{"formula": "Pb2Tb2O7", "sg": "Fd-3m, cubic", "xc": "DFT-r2SCAN", "bulk modulus K [GPa]": 161}
{"formula": "Ti2Ge", "sg": "I4/mcm, tetragonal", "case": "slab: large", "xc": "RPBE", "remark": "+1.66 eV on another face", "difference in energy of adsorption (H minus N) at the GGA-RPBE level [eV]": 2.023}
{"formula": "Hf3S2", "sg": "I4/mmm", "xc": "r2SCAN+D4", "crystallographic density Dx [g/cc]": 10.68, "energy relative to competing phases [meV per atom]": 111, "electronic density of states at the Fermi level N(EF) [per eV per atom]": 0.29}
{"formula": "BiGa2S4", "sg": "P4/nnc", "xc": "DFT-r2SCAN", "shear modulus [GPa]": 20, "modulus of elasticity in tension [GPa]": 47}
{"formula": "Li2PtGa", "sg": "F-43m", "xc": "DFT-r2SCAN", "E_f [eV/atom]": -0.7}
{"formula": "Fe4Al3", "sg": "R-3m, rhombohedral", "case": "no spin", "xc": "DFT-r2SCAN", "bulk modulus K [GPa]": 211}
{"formula": "Hf2Pt3", "sg": "I4/mmm, tetragonal", "xc": "DFT-r2SCAN", "bulk modulus K [GPa]": 201}
{"formula": "V3WTe7Se (0001)", "sg": "R3m, rhombohedral", "xc": "r2SCAN+rVV10", "surface energy σ [J m⁻²]": 0.2}
{"formula": "lime (CaO)", "xc": "derived from HSE06, and from the study of doping limits (r2SCAN, against HSE06's band edges)", "doping-limit window width [eV]": 5.68}
{"formula": "BaYCuTe3", "sg": "Cmcm", "case": "face: (0 1 1)", "xc": "a search for surface states (r2SCAN+rVV10)", "theoretical energy range of the band gap covered by surface states [eV]": 0.23, "theoretical extent of occupied surface states into the band gap [eV]": 0.23, "theoretical extent of unoccupied surface states into the band gap [eV]": 0.00}
{"formula": "Sr3AlO", "sg": "P4/mmm, tetragonal", "xc": "DFT-r2SCAN", "bulk modulus K [GPa]": 43}
{"formula": "Y2GeO2", "sg": "I4/mmm", "xc": "r2SCAN+rVV10", "shear modulus [GPa]": 34, "modulus of elasticity in tension [GPa]": 88}